* diamond cubic Si in Fd-3m, Au on Si's site next to interstitial Fe, charge +1, spin 1, about Cs symmetry, nucleus: Fe with 9 Si at 2.42 to 2.86 Å and 1 Au at 2.59 Å, part of the defect and with the most spin: DD-PBE0 on HSE06 geometries (remark: may be spin-contaminated) spin density integrated over the atom's Voronoi cell 2.444 electrons
* single Pd adatom on the Si-terminated surface of the MnP-type PdSi(100) slab, ideal cut: DFT (PBEsol) (remark: not checked against measurements; its lowest form is Pd on Si's site plus Si adatom; a lower form of the defect may exist; may not be converged with the cell's size; another, rearranged cut of this plane is lower; this ideal face wouldn't be stable in equilibrium) effective formation energy E_f,eff at T = 300 °C, referenced to the stoichiometric bulk 0.53 eV